Simulation summary

r²SCAN+U+rVV10 run on tetragonal MgAu2O4 [I4_1/amd, No. 141] finished: net magnetic moment μ = 0.00 Bohr magnetons per atom
r2SCAN run on Sc5Zr4N10 [P-1] finished: net magnetic moment μ = 0.00 Bohr magnetons per atom
r2SCAN run on hexagonal Ti3FePd12 [P-6m2, No. 187] finished: net magnetic moment μ = 0.00 Bohr magnetons per atom
r²SCANh run on Sr2TaN3 [C2/c] finished: net magnetic moment μ = 0.00 Bohr magnetons per atom
r²SCAN0 run on Y8MnSc7O24 [P-1] (remark: the magnetic order is undecided) finished: net magnetic moment μ = 0.10 Bohr magnetons per atom
r²SCAN+rVV10 run on tetragonal CuMg2InTe4 [I-42m, No. 121] finished: net magnetic moment μ = 0.00 Bohr magnetons per atom
r2SCAN run on monoclinic La2SbH3 [C2/m, No. 12] finished: net magnetic moment μ = 0.00 Bohr magnetons per atom
r2SCAN run on monoclinic Sc5HfN5 [C2/m, No. 12] finished: net magnetic moment μ = 0.00 Bohr magnetons per atom
HSE06 run on triclinic Sr7Ag8Be(AsO4)8 [P1, No. 1] finished: net magnetic moment μ = 0.00 Bohr magnetons per atom
r²SCAN+rVV10 run on rhombohedral La6SbBr8 [R-3, No. 148] finished: net magnetic moment μ = 0.00 Bohr magnetons per atom
r²SCAN+rVV10 run on tetragonal SnS2 [I4/mcm, No. 140] finished: net magnetic moment μ = 0.00 Bohr magnetons per atom
r²SCANh run on monoclinic Ba15SrCu16O24 [Cm, No. 8] finished: net magnetic moment μ = 0.00 Bohr magnetons per atom
PBEsol run on orthorhombic ordered Hf0.5Ti1.5N [Amm2, No. 38] finished: net magnetic moment μ = 0.00 Bohr magnetons per atom
r²SCAN+rVV10 run on CsCl-type MgRh [Pm-3m] finished: net magnetic moment μ = 0.00 Bohr magnetons per atom
r2SCAN run on FeCo3Ni3 [P63/m] finished: net magnetic moment μ = 1.45 Bohr magnetons per atom
r2SCAN run on orthorhombic Nb36RhSi23 [Pmm2, No. 25] finished: net magnetic moment μ = 0.00 Bohr magnetons per atom
LDA run on hexagonal Hf2Ga3C4 [P6_3/mmc, No. 194] finished: net magnetic moment μ = 0.00 Bohr magnetons per atom
r2SCAN run on monoclinic Rh3Te4 [C2/m, No. 12] finished: net magnetic moment μ = 0.00 Bohr magnetons per atom
r2SCAN run on tetragonal Be36Si(CN2)35N2 [I-42m, No. 121] finished: net magnetic moment μ = 0.00 Bohr magnetons per atom
r²SCANh run on Mg16Sn8Ge8SbP31 [P1] finished: net magnetic moment μ = 0.00 Bohr magnetons per atom
HSE06 run on pyrochlore Hg2Ta2O7 finished: net magnetic moment μ = 0.00 Bohr magnetons per atom
r2SCAN run on B2 MgAg [Pm-3m, No. 221] finished: net magnetic moment μ = 0.00 Bohr magnetons per atom
r²SCAN+rVV10 run on MgHg2S3 [Imm2] finished: net magnetic moment μ = 0.00 Bohr magnetons per atom
PBEsol run on orthorhombic Ti4CN [Imma, No. 74] finished: net magnetic moment μ = 0.00 Bohr magnetons per atom